Simulation summary

r2SCAN predicts that Ca₂CuAu₇ (P4̄m2) has an electric field gradient Vzz at Ca of 2.66 ×10²¹ V/m², an asymmetry parameter of the electric field gradient at Ca of 0.04, a magnitude of CQ(Ca) of 2.62 MHz, a highest nuclear quadrupole resonance frequency of calcium of 0.562 MHz, an electric field gradient Vzz at Cu of 2.38 ×10²¹ V/m² and an asymmetry parameter of the electric field gradient at Cu of 0.00. r2SCAN predicts that Cu₂FeTi₃S₈ (R3̄m) has an electric field gradient Vzz at Cu of 0.78 ×10²¹ V/m², an asymmetry parameter of the electric field gradient at Cu of 0.14, a magnitude of CQ(Cu) of 4.14 MHz, a highest nuclear quadrupole resonance frequency of copper of 2.08 MHz, an electric field gradient Vzz at Fe of 5.31 ×10²¹ V/m² and an asymmetry parameter of the electric field gradient at Fe of 0.28. r2SCAN predicts that ordered Hf₀.₅Ti₀.₅As (R3m) has an electric field gradient Vzz at Hf of -4.15 ×10²¹ V/m², an asymmetry parameter of the electric field gradient at Hf of 0.00, a magnitude of CQ(Hf) of 338 MHz, a highest nuclear quadrupole resonance frequency of hafnium of 72.4 MHz, an electric field gradient Vzz at Ti of -1.50 ×10²¹ V/m² and an asymmetry parameter of the electric field gradient at Ti of 0.00. r2SCAN+rVV10 gives RbPaSeS₂ (P4/mmm) an electric field gradient Vzz at Rb of 0.66 ×10²¹ V/m², an asymmetry parameter of the electric field gradient at Rb of 0.00, a magnitude of CQ(Rb) of 2.13 MHz, a highest nuclear quadrupole resonance frequency of rubidium of 1.06 MHz, an electric field gradient Vzz at Pa of 11.5 ×10²¹ V/m² and an asymmetry parameter of the electric field gradient at Pa of 0.00. r2SCAN predicts that LiCdPaS4 (Imma) has an electric field gradient Vzz at Li of -0.063 ×10²¹ V/m², an asymmetry parameter of the electric field gradient at Li of 0.18, a magnitude of CQ(Li) of 0.061 MHz, a highest nuclear quadrupole resonance frequency of lithium of 0.031 MHz, an electric field gradient Vzz at Cd of 7.19 ×10²¹ V/m² and an asymmetry parameter of the electric field gradient at Cd of 0.04. r2SCAN gives Fr2NaAu2 (C2/c) an electric field gradient Vzz at Fr of 17.1 ×10²¹ V/m², an asymmetry parameter of the electric field gradient at Fr of 0.71, an electric field gradient Vzz at Na of 0.87 ×10²¹ V/m², an asymmetry parameter of the electric field gradient at Na of 0.93, a magnitude of CQ(Na) of 2.18 MHz and a highest nuclear quadrupole resonance frequency of sodium of 1.24 MHz. r2SCAN gives Pd₅AgAs₂ (Immm) an electric field gradient Vzz at Ag of 4.41 ×10²¹ V/m², an asymmetry parameter of the electric field gradient at Ag of 0.24, an electric field gradient Vzz at As of -11.2 ×10²¹ V/m², an asymmetry parameter of the electric field gradient at As of 0.64, a magnitude of CQ(As) of 83.8 MHz and a highest nuclear quadrupole resonance frequency of arsenic of 44.7 MHz. r2SCAN+rVV10 gives TlAuPuSe₃ (Cmcm) an electric field gradient Vzz at Tl of -6.07 ×10²¹ V/m² and an asymmetry parameter of the electric field gradient at Tl of 0.93. r2SCAN gives Y₃Mg (Immm) an electric field gradient Vzz at Mg of 0.13 ×10²¹ V/m², an asymmetry parameter of the electric field gradient at Mg of 0.75, a magnitude of CQ(Mg) of 0.646 MHz and a highest nuclear quadrupole resonance frequency of magnesium of 0.178 MHz. r2SCAN+rVV10 gives K₃CeSb₂Te₆ (C2/m) an electric field gradient Vzz at Sb of -1.67 ×10²¹ V/m², an asymmetry parameter of the electric field gradient at Sb of 0.07, a magnitude of CQ(Sb) of 21.9 MHz and a highest nuclear quadrupole resonance frequency of antimony of 6.56 MHz. r2SCAN gives RhPd₂ (Immm) an electric field gradient Vzz at Rh of 1.45 ×10²¹ V/m², an asymmetry parameter of the electric field gradient at Rh of 0.31, an electric field gradient Vzz at Pd of 0.92 ×10²¹ V/m², an asymmetry parameter of the electric field gradient at Pd of 0.71, a magnitude of CQ(Pd) of 14.7 MHz and a highest nuclear quadrupole resonance frequency of palladium of 4.08 MHz. r2SCAN gives EuAgP (P6₃/mmc) an electric field gradient Vzz at Eu of -0.40 ×10²¹ V/m², an asymmetry parameter of the electric field gradient at Eu of 0.00, a magnitude of CQ(Eu) of 8.67 MHz, a highest nuclear quadrupole resonance frequency of europium of 2.60 MHz, an electric field gradient Vzz at Ag of 19.9 ×10²¹ V/m² and an asymmetry parameter of the electric field gradient at Ag of 0.00. r2SCAN+rVV10 gives ordered Sr₀.₂₅Ca₀.₇₅Se (Cmmm) an electric field gradient Vzz at Sr of -0.38 ×10²¹ V/m², an asymmetry parameter of the electric field gradient at Sr of 0.97, a magnitude of CQ(Sr) of 2.81 MHz and a highest nuclear quadrupole resonance frequency of strontium of 0.430 MHz. r2SCAN gives Ba₂Au₄In₂Ga (I4/mmm) an electric field gradient Vzz at Ba of 0.83 ×10²¹ V/m², an asymmetry parameter of the electric field gradient at Ba of 0.00, a magnitude of CQ(Ba) of 4.73 MHz, a highest nuclear quadrupole resonance frequency of barium of 2.36 MHz, an electric field gradient Vzz at In of 1.81 ×10²¹ V/m² and an asymmetry parameter of the electric field gradient at In of 0.00. r2SCAN gives Hg3AsO4 (P21/c) an electric field gradient Vzz at As of -3.38 ×10²¹ V/m², an asymmetry parameter of the electric field gradient at As of 0.60, a magnitude of CQ(As) of 25.4 MHz and a highest nuclear quadrupole resonance frequency of arsenic of 13.5 MHz. r2SCAN predicts that LaMgRuIn₃ (Pmma) has an electric field gradient Vzz at La of 7.46 ×10²¹ V/m², an asymmetry parameter of the electric field gradient at La of 0.63, a magnitude of CQ(La) of 37.1 MHz, a highest nuclear quadrupole resonance frequency of lanthanum of 7.62 MHz, an electric field gradient Vzz at Mg of -2.82 ×10²¹ V/m² and an asymmetry parameter of the electric field gradient at Mg of 0.21.